DFT results

In3GaSe3S, sheet, +1.2% biaxial strain in its plane by PBE => electron band mass 0.18 m_0
InGaAlP₃ (indium gallium aluminum phosphide) in Imm2 by r2SCAN (remark: doubtful) => electron band mass 0.37 m_0
TiHf₂SiO₈ in I-4m2 by PBEsol => electron band mass 1.67 m_0
BaTi₂O₅ (barium titanium oxide) in C2/m, (001) in-plane biaxial strain of +3%, no out-of-plane cell relaxation by PBE => electron band mass 0.96 m_0
cubic KGeI₃ by PBEsol (remark: doubtful: the gap is so narrow that the bands may be inverted) => electron band mass 0.06 m_0
ordered Mg₀.₅Zn₀.₅Se in P3m1 by LDA (VWN) => electron band mass 0.12 m_0
HfSiC₂ in P6₃mc by optB88-vdW => electron band mass 0.54 m_0
NaLiTa2Se6 in R3 by r2SCAN (remark: doubtful) => electron band mass 0.41 m_0
BaSrZr2O6 in P4/mmm by PBEsol => electron band mass 0.48 m_0
ordered Sc₀.₅In₀.₂₅Al₀.₂₅N in R-3m by PBE => electron band mass 0.53 m_0
InGaAl₄P₆ (indium gallium aluminum phosphide) in C222, -0.75% [010] uniaxial strain by GLLB-SC (remark: doubtful) => electron band mass 0.36 m_0
LiCNS in P6₃mc by LDA (remark: doubtful) => electron band mass 0.82 m_0